First-principles data

[HSE06] CuAlSeS (I212121), (011) surface, ending in Se over Al, from the bulk band edges: conduction band minimum below the vacuum level = 3.46 eV
[r2SCAN] lautite (CuAsS) (Pnma), isolated Sn solute atom (remark: it replaces As): solution energy at the solubility limit = 0.57 eV, solute-induced volume change = 7.6 Å³ per solute atom
[r²SCAN+rVV10] Hg3(BO3)2 (R-3c), neutral V(O), O-rich growth conditions: ΔEf = 3.64 eV
[r2SCAN] CeHf3O8(010) surface (P-1), outermost layer O, subsurface O and O, from the bulk band edges: conduction band minimum below the vacuum level = 4.94 eV
[r2SCAN] Mg2RhPt(111) surface (Fm-3m), outermost layer a half-occupied layer of Rh, subsurface Mg: specific surface energy = 1.99 J m-2
[r2SCAN] ZrCuGe2(001) surface (P4/nmm), outermost layer a half-occupied layer of Ge, subsurface Zr: scalar surface stress ½ Tr f (positive if tensile) = 0.1 N/m
[r²SCAN+U] Cs2KCoF6(110) surface (Immm), outermost layer a half-occupied layer of Cs, subsurface F: scalar surface stress ½ Tr f (positive if tensile) = 0.1 N/m
[PBE0] beta-Ga2O3 (C2/m), S on O's site next to a vacancy of O: ε(2+/4+) − Ev = 1.50 eV, ε(0/2+) − Ev = 3.38 eV
[r2SCAN] Zn2Si2As3P(11-1) surface (C2), outermost layer ZnSiAsP, subsurface ZnAs, from the bulk band edges: ionization potential = 5.27 eV
[r²SCAN with HSE06 band edges] KBePO4 (Pna21), F(O), Wyckoff position 4a at (0.01, 0.59, 0.01), chemical potentials most favourable to the defect: defect formation energy ΔHD,q (q = +1, EF = EV) = -2.48 eV, defect formation energy ΔHD,q (q = 0, EF = EV) = 2.16 eV, defect formation energy ΔHD,q (q = -1, EF = EV) = 6.24 eV
[DD-RSH-CAM] GaPoBr (P21/c), V(Po): ε(0/2+) − Ev = 0.96 eV, Ec − ε(0/2+) = 1.68 eV
[r²SCAN+rVV10] In4Te3(100) surface (Pnnm), outermost layer In, subsurface In and InTe3: out-of-plane displacement of outer indium atoms (positive away from the slab centre) = -0.97 Å
[r²SCAN with HSE06 band edges] Al7BN8 (Cm), N(B): zero-phonon line (ZPL) for electron capture at q = 0 = 3.11 eV, relaxation energy for electron capture in charge state 0 = 2.58 eV, avg. phonon energy (e⁻ capture at q = 0) = 46 meV, Huang–Rhys factor S (lower bound, electron capture, q = 0) = 56.7, classical ΔEb for nonradiative electron capture at charge 0 = 0.03 eV
[r2SCAN] FeB-type ThSi(101) surface, outermost layer Th, subsurface Th and Si: specific surface energy = 1.54 J m-2
[r2SCAN] Sr3ZnPtO6(11-20) surface (R-3c), outermost layer 2 Sr, subsurface 2 O: out-of-plane displacement of outer strontium atoms (positive away from the slab centre) = -0.21 Å
[r2SCAN] zeta-Nb2O5: Nb–O nearest-neighbor distance = 1.80 Å
[HSE06] Cu2ScO4 (C2/c), (11-1) surface, ending in O over ScO, from the bulk band edges: ionization potential = 6.75 eV
[r²SCAN+rVV10 with HSE06 band edges] BiO(IO3) (Pca21), F(O), on the 4a site, fractional coordinates 0.24, 0.0, 0.74: ε(−/+) − Ev = 2.66 eV, Ec − ε(−/+) = 0.88 eV
[r²SCAN with HSE06 band edges] sillenite Bi12TiO20, Pb(Bi): ε(−/+) − Ev = 0.98 eV, Ec − ε(−/+) = 2.54 eV
[r2SCAN] CaGa2As2 (R-3m), (10-11) surface, ending in half a plane of Ca over As: out-of-plane displacement of outer calcium atoms (positive away from the slab centre) = -0.15 Å
[r²SCAN with HSE06 band edges] olivine-type Mg2SiS4, Al(Si) (remark: further charges may be stable): zero-phonon line (ZPL) for electron capture at q = 0 = 3.34 eV, relaxation energy for electron capture in charge state 0 = 0.72 eV, avg. phonon energy (e⁻ capture at q = 0) = 36 meV, Huang–Rhys factor S (lower bound, electron capture, q = 0) = 20.0, classical ΔEb for nonradiative electron capture at charge 0 = 2.39 eV, emission maximum assuming radiative electron capture by a center of charge 0 = 2.62 eV
[r²SCAN with HSE06 band edges] La3CoWO6S3 (P63/m), Mg on La's site (remark: further charges may be stable): ε(−/0) − Ev = 0.60 eV, Ec − ε(−/0) = 1.38 eV
[r²SCAN with HSE06 band edges] La3CuSiS7 (P63), V(La), in the growth environment that most promotes this defect (remark: further charges may be stable): formation energy for EF in the middle of the band gap = 1.50 eV
[r²SCAN with HSE06 band edges] open-framework Si (Si24), In(Si), Wyckoff position 8f (0, 0.24, 0.05), at the chemical potential limit most favorable to the defect: formation energy for EF in the middle of the band gap = 1.11 eV
[r²SCAN with HSE06 band edges] ZnInGaO4 (R3m), In on Zn's site, in the growth that favours it most (remark: further charges may be stable): formation energy for EF in the middle of the band gap = -1.17 eV
[HSE06] alpha-AlF3, O(F): zero-phonon line (ZPL) for electron capture at q = 0 = 5.33 eV, relaxation energy for electron capture in charge state 0 = 2.07 eV, avg. phonon energy (e⁻ capture at q = 0) = 71 meV, Huang–Rhys factor S (lower bound, electron capture, q = 0) = 29.0, classical ΔEb for nonradiative electron capture at charge 0 = 1.28 eV, emission maximum assuming radiative electron capture by a center of charge 0 = 3.26 eV
[HSE06] beta-Si3N4 (P63/m), (Ge(Si)–O(N)) defect complex: binding energy of the complex (Fermi energy at the valence band edge, > 0 is attractive) = 0.06 eV, binding energy of the complex (Fermi energy at mid-gap, > 0 is attractive) = 0.06 eV
[r²SCAN+rVV10 with HSE06 band edges] wurtzite MgSe, F(Se): emission FWHM at 300 K for hole capture in charge state 0 = 0.54 eV
[HSE06] HgAs2(0001) surface (P-3m1), outermost layer Hg, subsurface As, from the bulk band edges: conduction band minimum below the vacuum level = 4.32 eV
[r²SCAN+rVV10 with HSE06 band edges] BiIn3S4 (Cc), F(S), Wyckoff position 4a at (0.37, 0.22, 0.07), chemical potentials most favourable to the defect: defect formation energy ΔHD,q (q = +1, EF = EV) = -1.09 eV, defect formation energy ΔHD,q (q = 0, EF = EV) = 0.10 eV, defect formation energy ΔHD,q (q = -1, EF = EV) = 1.81 eV
[r²SCAN with HSE06 band edges] ScTaO4 (Pnc2), F(O), Wyckoff 4c, x = 0.19, y = 0.21, z = 0.29, in the chemical potential limit that most favors the defect (remark: further charges may be stable): defect formation energy ΔHD,q (q = +1, EF = EV) = -3.83 eV, defect formation energy ΔHD,q (q = 0, EF = EV) = 0.85 eV
[r2SCAN] Sr6TaO8 (Fm-3m), (111) surface, ending in half a plane of Sr over O: out-of-plane displacement of outer strontium atoms (positive away from the slab centre) = -0.21 Å